First-principles data

Calculations on the etch step *NbOCl2 + *Cl → NbOCl3(g) (the Nb is an adatom, and takes Cl from the terrace) on Nb(110) with a terrace Cl coverage of 4.9 nm⁻² (cell area 1.23 nm²) with r²SCAN+rVV10 (remark: not checked against measurements; the initial surface has a lower form) yield a reaction energy (to the separated products) of 5.09 eV and a reaction energy (to the adsorbed products, before desorption) of -0.10 eV.

Calculations on the reaction Mo(Cp)* → Mo(cyclo[CCHCHCHCH])* + H* on Si-terminated Mo3Si(110) with RPBE//rev-vdW-DF2 yield an activation barrier from the adsorbed reactant of 1.82 eV.

Calculations on W self-diffusion in bulk bcc W with DFT-r2SCAN (remark: this method missed its lab check) yield an activation energy including any defect formation of 5.49 eV.

With rev-vdW-DF2, we obtain for an adlayer of OH on Mo/Si-terminated tetragonal MoSi2(110) (1.25 nm² cell) a work function (0.8 per nm²) of 4.37 eV, a mean Bader charge per adsorbate (0.8 per nm²) of -0.79 e, a work function (2.4 per nm²) of 4.24 eV, a mean Bader charge per adsorbate (2.4 per nm²) of -0.79 e, a work function (5.6 per nm²) of 4.62 eV and a mean Bader charge per adsorbate (5.6 per nm²) of -0.73 e.

With r²SCAN+rVV10, we obtain for SiMe4 adsorbed on Ru(0001), with a full layer of H in fcc hollows (molecular adsorption, coverage 0.99 nm⁻²) a net Bader charge on the adsorbate of -0.02 e and a work function change on adsorption of -0.07 eV.

Calculations on the reaction O-H* + Hf(OiPr)4 → O-Hf(OiPr)3* + iPrOH (Hf(OiPr)4 = tetraisopropoxohafnium) at a full inhibitor layer of acetic acid (bound by AcOH + OH* → C2H3O2* + H2O; 3.4 per nm²), less one molecule per cell, on a-SiO₂ slab with 4.1 surface OH per nm² (supercell area of 1.45 nm²) with HSE06-D3(BJ)//r²SCAN+rVV10 (remark: not checked against measurements; one patch of a glass that a learned potential made; the separated products may be too high; the slab has a lower form) yield a reaction energy (from the separated reactants to the separated products) of -0.99 eV.

Calculations on the reaction Ru(tmm)(CO)3 → Ru(tmm)(CO)2* + CO (Ru(tmm)(CO)3 = tricarbonyl(trimethylenemethane)ruthenium) at a full inhibitor layer of trichloro(propyl)silane (bound by Si(nPr)Cl3 + H* → SiC3H7Cl2* + HCl; 2.6 per nm²), less one molecule per cell, on amorphous Si3N4 with 4.3 NH2 and 4.3 NH per nm² (1.16 nm² cell) with r²SCAN+rVV10 (remark: not checked against measurements; its edge-sharing tetrahedra may be unusually reactive; one patch of a glass that a learned potential made; the slab has a lower form) yield a reaction energy (from the separated reactants to the adsorbed products) of 1.37 eV and a reaction energy (from the separated reactants to the separated products) of 1.50 eV.

With HSE06//r²SCAN+rVV10, we obtain for one adsorbed cobalt atom on a dimerized Si(100)-(2×1) surface whose dimer atoms each carry a single hydrogen atom (remark: the same calculation in r2SCAN+rVV10 missed its lab check on barriers; it lies within the top layers, so is no ordinary adatom) a hopping diffusion barrier in the easiest direction of 1.385 eV.

With transition-state theory on r²SCAN+rVV10, we obtain for the reaction O-H* + HfCl4 → O-HfCl3* + HCl on a-Ta₂O₅ slab with 4.7 surface OH per nm² (1.27 nm² supercell, gas pressure 10 Pa) (remark: not checked against measurements; one patch of a glass that a learned potential made; other bonds change too; the slab has a lower form; with estimated vibrations) a Arrhenius activation energy of desorption of the gaseous product (250 °C) of 0.28 eV, a log10 of the prefactor of desorption of the gaseous product in s⁻¹ (250 °C) of 15.5 and a log10 of the rate constant of desorption of the gaseous product in s⁻¹ (250 °C) of 12.8.

With PBEsol ΔSCF on r²SCAN+rVV10 geometries, we obtain for a Cl atom (bonded to 3 Cu of the surface) of reacted MoOCl4 (split into Cl3MoO (on Cu) and Cl (on Cu)) on adsorbate-free Cu(111) (θ = 1.14 nm⁻²) (remark: not checked against measurements; other products may be lower) a core-level Cl 2p3/2 binding-energy shift (relative to Cl bonded to Mo in gaseous MoOCl4, after adding the adsorbate-free surface's work function) of -2.58 eV.

Calculations on polarite (BiPd) (structure optimized with r2SCAN, axes chosen so that c > a > b) with DFT-PBEsol yield a product ρλ of resistivity and mean free path (constant mean free path, along a) of 14.6 ×10⁻¹⁶ Ω m², a product ρλ of resistivity and mean free path (constant mean free path, along b) of 14.3 ×10⁻¹⁶ Ω m², a product ρλ of resistivity and mean free path (constant mean free path, along c) of 15.6 ×10⁻¹⁶ Ω m² and a product ρλ of resistivity and mean free path (constant mean free path, from the conductivity's mean over directions) of 14.8 ×10⁻¹⁶ Ω m².

With r²SCAN with semicore states, we obtain for an O atom (bonded to 3 In at 2.06 to 2.12 Å) in amorphous-phase In₂O₃ (pristine, quenched model 3) (remark: such values missed their lab check; a learned potential made the glass) a quadrupole coupling C_Q of ¹⁷O of 3.61 MHz.

With r²SCAN+rVV10, we obtain for Ru on Au(110) in pseudomorphic registry (3 monolayers) (remark: two layers have merged into one denser, buckled layer) a work function of 4.77 eV, a shortest distance from the first layer to substrate Au of 2.76 Å, a Bader charge per atom of the first layer of 0.22 e, a magnitude of the top layer's Hirshfeld spin moment per atom of 0.32 μB and a top layer's d-band centre relative to the Fermi level of -1.53 eV.

Calculations on polar orthorhombic (Pca21) HfO2 with Zr on 75% of the cation sites, with the dopants filling adjacent cation planes in turn, normal to the polar phase's c axis (stress-free, Zr24Hf8O64 cell) with DFT-r2SCAN (remark: not checked against measurements) yield a Hill bulk modulus of 210 GPa and a Hill shear modulus of 110 GPa.

With ωB97M-V//ωB97X-D3(BJ), we obtain for the gas-phase dissociation C2F5CH2OH⁺ → CF3CFCH2OH⁺ (rearranged) + F (parent molecule: 2,2,3,3,3-pentafluoro-1-propanol) (remark: not checked against measurements) a dissociation energy at 0 K of 2.47 eV.

Calculations on the second transition state in the aqueous cleavage of the Si-O bond of Si(OPO(OH)2)(OSiH3)2-OSiH3 (a cluster model of SiO2) by F⁻ (3 further explicit waters, etchant at 1 mol/L, associative path; at this point: Si-O breaks and H transfer) with ωB97M-V/SMD//B3LYP-D4 yield a Si-O Wiberg bond order (bond to the leaving group) of 0.38, an intrinsic atomic orbital charge on the central Si of 1.92 e and an intrinsic atomic orbital charge on the leaving O of -0.89 e.